With HSE06 + SOC, we obtain for CdSe/InP0.6875Sb0.3125 on InAs0.9375Sb0.0625(110) (remark: this method failed a lab check: barrier for electrons) a CBO (InP0.6875Sb0.3125 − CdSe) of 0.104 eV.
Calculations on the junction between In0.5Al0.4375Ga0.0625P and GaAs, (001) orientation, at the in-plane lattice constant of GaAs with HSE06 + SOC yield a CBO (GaAs − In0.5Al0.4375Ga0.0625P) of -0.220 eV.